optB86b-vdW gives PbBi2O4 [P1] a formation energy of -1.3 eV atom⁻¹. r2SCAN meta-GGA gives A15 Nb3Ir a formation energy of -0.5 eV atom⁻¹. r2SCAN+rVV10 gives La9C56 [C2/m] a formation energy of -0.2 eV atom⁻¹. r2SCAN+rVV10 predicts that BiTiSbO6 [P312, no. 149] has a formation energy of -2.2 eV atom⁻¹. r2SCAN meta-GGA gives V3C2As2 [P6_3/mmc, no. 194] a formation energy of -0.4 eV atom⁻¹. r2SCAN meta-GGA gives LiGd2SiB3O10 [P-1] a formation energy of -3.1 eV atom⁻¹. r2SCAN meta-GGA predicts that the hafnium titanium niobium carbide HfTiNb2C4 [Cmmm, no. 65] has a formation energy of -0.8 eV atom⁻¹. r2SCAN+rVV10 predicts that Sr2GaAl [R3m] has a formation energy of -0.4 eV atom⁻¹.